Calculated properties

tetragonal SrTiO₃, titanium-site rhenium, charge +1, spin 1, about C1 symmetry, nucleus: Ti with 6 O at 1.90 to 2.00 Å, 3.91 Å from the atom with the most spin
functional: r2SCAN on HSE06 geometries
remark: not checked against measurements; some of the distortion may be the host's own
⁴⁷Ti quadrupolar coupling constant: -3.11 MHz

anatase TiO₂, titanium-site nickel, charge +1, spin 1/2, about Cs symmetry, nucleus: Ti with 6 O at 1.81 to 2.17 Å, 2.17 Å from the atom with the most spin
functional: HSE
remark: not checked against measurements; a lower, rearranged state exists
⁴⁷Ti quadrupolar coupling constant: 31.7 MHz
electric field gradient asymmetry parameter: 0.02